Computed values

At the PW91 level, a freestanding sheet of MoSeS [P-3m1] (2-layer) shows an IP of 5.72 eV.
According to GGA-PBEsol, the (010) surface plane of BeCd2SSe2 [Imm2] (film 6.1 angstroms in thickness) has an IP of 5.23 eV.
According to WC, the (11-20) surface plane of InAl2As3 [P3m1] (film 4.1 angstroms in thickness) has an IP of 5.41 eV.
At the GGA-PBEsol level, a freestanding sheet of B6C3SeS2 (remark: doubtful) shows an IP of 4.81 eV.
At the SCAN level, the (010) surface of cotunnite-type CaH2 [Pnma] (5.3 Å film) shows an IP of 4.76 eV.
According to HSEsol, a freestanding sheet of CrCl3 has an IP of 8.40 eV.
At the GGA-PBEsol level, the (11-20) surface of GaAlP2 [P3m1] (5.8 Å film) shows an IP of 5.73 eV.
At the GGA-PBEsol level, a neutral Se-on-Sn antisite defect in a sheet of SnSSe (biaxial strain ε∥ = +2.4%, cell size 36 atoms) (remark: doubtful) shows an IP of 6.24 eV.
At the GGA-PBE level, the (001) surface of beta-Li2SO4 [P21/c] (7.9 Å film) shows an IP of 7.08 eV.
At the optB86b-vdW level, the (11-20) surface plane of CuPt-ordered InGaSb2 (film 8.9 angstroms in thickness) shows an IP of 4.69 eV.
According to rev-vdW-DF2, the (110) surface plane of ZnSnSb2 [I-42d] (film 4.5 angstroms in thickness) has an IP of 4.85 eV.
At the GGA-PBE level, a freestanding sheet of Sn2SiGeSe8 shows an IP of 5.74 eV.